Computed values

## rhombohedral AgNaF<sub>6</sub> (R-3, No. 148)
M05-2X results
computed direct gap E<sub>g</sub>,dir: 7.290 eV